DFT results

According to r²SCAN+rVV10, the reaction SiMe2(C2H4CF3)(NMe2) → SiMe2(C2H4CF3)* + NMe2* (SiMe2(C2H4CF3)(NMe2) = (dimethylamino)dimethyl(3,3,3-trifluoropropyl)silane) on a-HfO$_2$ slab with 6.7 surface OH per nm² (slab cell with a surface area of 1.19 nm²) (remark: one patch of a glass that a learned potential made; other bonds change too) has a length of the Si-O bond created by the reaction, measured in the product of 1.67 angstrom and a length of the N-Hf bond created by the reaction, measured in the product of 2.14 angstrom. According to r²SCAN+rVV10, the reaction OH* + PhPO3H2 → C6H6O3P* + H2O (PhPO3H2 = phenylphosphonic acid) on methylated amorphous SiO$_2$ as a model for SiOCH, with 2.8 Si–CH$_3$ nm⁻² and 1.4 OH nm⁻² (slab cell with a surface area of 1.45 nm²) (remark: one patch of a glass that a learned potential made; the slab may have a lower form) has a length of the Si-O bond created by the reaction, measured in the product of 1.63 angstrom. At the r²SCAN+rVV10 level, the reaction SiPh(OMe)3 → SiPh(OMe)2* + OMe* (with one of the surface's OH pulled off it and onto the Si, so that the unit has no bond to the surface; SiPh(OMe)3 = trimethoxy(phenyl)silane) on a-Al$_2$O$_3$ slab with 7.2 surface OH per nm² (slab cell with a surface area of 2.22 nm²) (remark: a product has no bond to the surface, and might desorb; one patch of a glass that a learned potential made; the slab has a lower form) shows a length of the Si-O bond created by the reaction, measured in the product of 1.64 angstrom and a length of the O-Al bond created by the reaction, measured in the product of 1.74 angstrom. According to r²SCAN+rVV10, the reaction Si-H* + Hf(OtBu)4 → Si-OtBu* + HfH(OtBu)3 (Hf(OtBu)4 = tetrakis(tert-butoxo)hafnium) on H-terminated 4H-SiC(0001) (one H per surface Si atom) (slab cell with a surface area of 1.56 nm²) (remark: on the hexagonally stacked one of this polytype's two terraces) has a length of the Si-O bond created by the reaction, measured in the product of 1.61 angstrom.